First-principles data

[HSE06@PBE] AlGaInP3 [P3m1], (11-20) surface plane, thickness t = 6.0 Å: ionization energy = 5.9 eV
[PBE+D3(BJ)] GeSiN2O [P2_1], (100) surface plane, thickness t = 9.6 Å (remark: doubtful: it includes the strain energy of another functional's geometry): surface energy = 1.9 J/m²
[GGA-PBEsol] Sn3TiS8 [R-3m]: lattice constant a = 7.323 Å, lattice constant c = 17.22 Å
[GGA-PBE] ZrCs2PAs [Immm], (100) surface plane, thickness t = 5.2 Å: work function = 2.8 eV
[r²SCAN] MoSi2-type ZnTi2: density of states within about 0.2 eV of the Fermi level = 0.871 states/eV per atom, mean Fermi velocity = 3.045 10⁵ m/s
[GGA-PBEsol] BaSrHf6O12 [R3m] (remark: doubtful: it includes the strain energy of another functional's geometry): energy of mixing from BaHf3O6 and SrHf3O6 in the R3m structure = -1.590 meV/atom
[GGA-PBE] InSbTe2Se, two-dimensional structure: energy of mixing from InSbTe3 and InSbSe3 as such sheets = 21.70 meV/atom
[GGA-PBEsol] InGaAsSb [R3m], (11-20) surface, 4.4 Å film: electron affinity = 3.7 eV
[GGA-PBEsol] TiHf2N3 [P-3m1]: density of states within about 0.2 eV of the Fermi level = 0.336 states/eV per atom
[GGA-PBE] Au4ZrLu [C2/m], (100) surface plane, thickness t = 4.4 Å: density of states at the Fermi level = 0.834 states/eV per atom
[GGA-PBEsol] Ge5Si2C [P3m1]: lattice constant a = 3.782 Å, lattice constant c = 12.54 Å
[vdW-DF-cx] CuSnO2 [P4mm], two-dimensional structure, 2-layer slab (remark: doubtful): work function = 5.3 eV